{"formula": "trigonal ordered GaP0.5As0.5", "sg": "P3m1", "case": "constrained to the In2PAs lattice", "xc": "PET-OMAD-S (machine-learned potential)", "lowest optical phonon at the zone centre (negative if imaginary) [cm⁻¹]": 72.08}
{"formula": "rhombohedral ScY2AlO6", "sg": "R3", "case": "constrained to the ScIn2AlO6 lattice", "xc": "SevenNet-l3i5 (machine-learned potential)", "lowest optical phonon at the zone centre (negative if imaginary) [cm⁻¹]": 160.2}
{"formula": "cubic NiCdCuAl", "sg": "F-43m", "xc": "MACE-MPA-0 (machine-learned potential)", "lowest optical phonon at the zone centre (negative if imaginary) [cm⁻¹]": 121.9}
{"formula": "cubic CdO", "sg": "F-43m", "case": "+2% biaxial strain parallel to (110)", "xc": "PBEsol", "lowest optical phonon at the zone centre (negative if imaginary) [cm⁻¹]": 315.5}
{"formula": "CaMg2Sb2", "sg": "P-3m1", "xc": "PBEsol", "lowest optical phonon at the zone centre (negative if imaginary) [cm⁻¹]": 77.53}
{"formula": "hexagonal MgSc2C2", "sg": "P-6m2", "case": "(0001) biaxial strain, ε_∥ = +1%, ε_⊥ = 0", "xc": "MACE-MPA-0 (machine-learned potential)", "lowest optical phonon at the zone centre (negative if imaginary) [cm⁻¹]": -86.44}
{"formula": "2H-AlP", "case": "constrained to the GaP lattice", "experiment": "unstrained AlP (F-43m): electronic permittivity = 7.54", "xc": "PBEsol", "lowest optical phonon at the zone centre (negative if imaginary) [cm⁻¹]": 95.94, "mean electronic relative permittivity": 8.410}
{"formula": "ordered W0.5Mo0.5S2", "case": "sheet, ε_biax = +4% in plane", "xc": "optB88-vdW", "lowest optical phonon at the zone centre (negative if imaginary) [cm⁻¹]": 128.2}
{"formula": "Ta3Nb2N5", "sg": "Amm2", "xc": "PET-OMAD-S (machine-learned potential)", "lowest optical phonon at the zone centre (negative if imaginary) [cm⁻¹]": 87.12}
{"formula": "trigonal YAl2N3", "sg": "P-3m1", "xc": "PBE", "lowest optical phonon at the zone centre (negative if imaginary) [cm⁻¹]": 132.7, "mean electronic relative permittivity": 7.604, "long-wavelength refractive index (mean over directions)": 2.757}
{"formula": "2H-WSe2", "case": "-3.6% biaxial strain parallel to (0001)", "xc": "GFN1-xTB (tight binding)", "lowest optical phonon at the zone centre (negative if imaginary) [cm⁻¹]": 26.82}
{"formula": "tetragonal TiTaRu2", "sg": "P4/mmm", "case": "-1% [001] uniaxial strain", "xc": "PBE", "lowest optical phonon at the zone centre (negative if imaginary) [cm⁻¹]": 127.3}
{"formula": "monoclinic Ta4NbCrC4", "sg": "C2/m", "xc": "PET-OMat-S (machine-learned potential)", "lowest optical phonon at the zone centre (negative if imaginary) [cm⁻¹]": 91.71}
{"formula": "In3Al3NSb5", "sg": "Pm", "xc": "PET-OMAD-S (machine-learned potential)", "lowest optical phonon at the zone centre (negative if imaginary) [cm⁻¹]": -206.6}
{"formula": "w-BN", "sg": "P6_3mc", "case": "-3% biaxial strain parallel to (10-10)", "xc": "non-SCC DFTB (tight binding)", "lowest optical phonon at the zone centre (negative if imaginary) [cm⁻¹]": 479.3}
{"formula": "HfZn3", "sg": "Pm-3m", "xc": "LDA", "lowest optical phonon at the zone centre (negative if imaginary) [cm⁻¹]": 118.0}